| crystal | space group | theory | CBM effective mass [m₀] |
|---|---|---|---|
| Hf₃SSe₅ | R3 | r2SCAN+D3(BJ) | 0.51 |